{"formula": "La4AlIn3Se8", "sg": "Cm", "xc": "HSE", "alloy formation enthalpy from the Pmc21 parent compounds LaInSe2 and LaAlSe2 [meV per atom]": 2.078}
{"formula": "La2AlInSe4", "sg": "Pm", "xc": "TM", "remark": "doubtful: it includes the strain energy of another functional's geometry", "alloy formation enthalpy from the Pmc21 parent compounds LaInSe2 and LaAlSe2 [meV per atom]": 9.035}